With r2SCAN ΔSCF, we obtain for an O atom (neighbours In at 2.05 Å (which has 5 O), In at 2.08 Å (5 O), Zn at 2.14 Å (5 O)) in InGaZnO4 (amorphous, quench rate = 270 K/ps) (defect-free, quenched sample 4) (remark: not checked against measurements; a learned potential made the glass) a core-level O 1s binding-energy shift (relative to its element's mean in the defect-free film) of -0.77 eV.